Calculated properties

crystal & symmetry & measured & functional & remark & result \\
\hline
Hg3PdRb & No. 194 & - & r2SCAN+rVV10 & - & average volume per atom 26.3 A^3/atom \\
GdMn2 & No. 63 & - & r²SCAN & - & average volume per atom 20.0 A^3/atom \\
TaC & P63/mmc & TaC (B1, Fm-3m): cohesive energy 1635 kJ/mol; TaC (Fm-3m): density 14.3 g/cm³ (298 K) & r²SCAN & - & density 13.68 g/cc; cohesive energy per atom 8.13 eV per atom; density of states at the Fermi level 0.338 per eV per atom \\
indium sulfide bromide (InSBr) & No. 59 & - & HSE06 & - & calculated smallest direct band-gap energy E_g,dir 2.72 eV \\
As2BaCuMn & No. 119 & - & r²SCAN & - & maximum atomic magnetic moment μ_max 3.83 Bohr magnetons; magnetic polarization J 0.42 T; Fermi-level spin polarization magnitude 100 %; FM stabilisation energy against the most favourable competing order 81.2 meV per magnetic atom \\
V5B2Sb & I4/mcm & - & r²SCAN & - & E_f -0.51 eV per atom \\
CaKSb & No. 129 & - & GGA-PBE & - & E_f -0.81 eV per atom \\
CsTlF3 & R-3 & - & HSE06 & - & calculated smallest direct band-gap energy E_g,dir 3.99 eV \\
Al2N5TaZn2 & No. 9 & - & r²SCAN & - & density 6.23 g/cc; energy above the convex hull of competing phases 21 meV atom⁻¹; cohesive energy per atom 5.25 eV per atom \\
Bi2Tl & No. 194 & - & r²SCAN & - & E_f 0.08 eV per atom \\
CrKO6Os & No. 74 & - & r2SCAN+rVV10 & the magnetic order is undecided & maximum atomic magnetic moment μ_max 1.50 Bohr magnetons; magnetic polarization J 0.29 T; Fermi-level spin polarization magnitude 100 %; FM stabilisation energy against the most favourable competing order -0.1 meV per magnetic atom \\
Hf2Mo3V & No. 166 & - & GGA-PBE & - & density 10.92 g/cc; energy above the convex hull of competing phases -21 meV atom⁻¹; cohesive energy per atom 6.36 eV per atom; density of states at the Fermi level 0.61 per eV per atom \\